1. Al7N8Sc (space group Cm), point defect Re_Al, chemically ordered alloy, 2a site, 4 N neighbors, mean bond length 1.91 Å: r²SCAN with HSE06 band edges (remark: a charge may not be stable; the carriers may be the host's own) highest stable charge 4 e
2. AlGaSb2 (space group P-4m2), point defect Ag_i, ordered phase of the alloy: HSE06 (remark: a lower state may be missing; this method missed its lab check) highest stable charge 1 e
3. hexagonal lanthanum(III) oxide (space group P-3m1), point defect Ca_La: DD-RSH-CAM (remark: a further charge may be stable; this method missed its lab check) highest stable charge 1 e, lowest stable charge -1 e
4. normal spinel magnesium aluminium oxide, point defect Pb_Al: r²SCAN with HSE06 band edges (remark: this method missed its lab check) highest stable charge 1 e, lowest stable charge -1 e
5. Zn4SeS3 (space group P-43m), Nb on Zn's site, an ordered alloy: DD-RSH-CAM highest stable charge 3 e
6. alpha-AlF3 (space group R-3c), interstitial Au: HSE06 (remark: a lower state may be missing; a further charge may be stable; this method missed its lab check) highest stable charge 2 e, lowest stable charge -1 e
7. Al3As4In (space group P-43m), point defect Pb_In, ordered phase of the alloy: r²SCAN with HSE06 band edges (remark: this method missed its lab check) highest stable charge 1 e, lowest stable charge -1 e
8. lead zirconate titanate 50/50 (Pb2ZrTiO6) (space group R3m), point defect Pt_i: r²SCAN with HSE06 band edges (remark: a lower state may be missing; a further charge may be stable; a charge may not be stable) highest stable charge 5 e
9. IGZO (ZnInGaO4) (space group R3m), point defect Ca_Ga: HSE06 (remark: a lower state may be missing; the carriers may be the host's own; a charge may not be stable; a further charge may be stable; not checked against measurements) highest stable charge 1 e
10. hafnium zirconate (HfZrO4) (space group P21), point defect Pb_Hf, ordered phase of the alloy: r²SCAN with HSE06 band edges (remark: a further charge may be stable) highest stable charge 0.00 e, lowest stable charge -2 e
11. Al8SbAs7 (space group F-43m), interstitial Mg, an ordered alloy: DD-RSH-CAM (remark: a lower state may be missing; this method missed its lab check) highest stable charge 2 e
12. zinc-blende ZnS (space group F-43m), point defect Bi_Zn: HSE06 (remark: a charge may not be stable; a further charge may be stable) highest stable charge 1 e